Calculated properties

crystal & space group & method & rigidity modulus [GPa] & tensile modulus [GPa] \\
\hline
La$_3$Ta$_4$N$_3$ & P4/nmm, no. 129 & r2SCAN & 56 & 149 \\